[DFT-r2SCAN] In2Ga9Al [P4/mmm, #123]: indium electric field gradient (V_zz) = -1.48 ×10²¹ V/m², asymmetry parameter of the electric field gradient at In = 0.00, absolute value of eQV_zz/h at the indium nucleus = 27.6 MHz, maximum indium nuclear quadrupole resonance (NQR) frequency = 4.61 MHz, aluminum electric field gradient (V_zz) = 0.78 ×10²¹ V/m², asymmetry parameter of the electric field gradient at Al = 0.00